## bare Mo(110) surface, surface Mo atom (bonded to 10 Mo, and to O of the adsorbate; 0.2 Å above the adsorbate-free surface's top heavy atom; one of 2 alike) beside intact adsorbed W(CO)6, coverage 0.89 per nm²
PBEsol ΔSCF on r²SCAN+rVV10 geometries results
remark: its lab check passed, but had no case like this; partly dissociated, with a bond stretched by over 18%
Mo 3d5/2 binding energy (referenced to the Fermi level, calibrated to one measured line): 227.79 eV
molybdenum 3d5/2 core-electron binding energy shift (ΔCEBE) from the same level in the substrate: -0.11 eV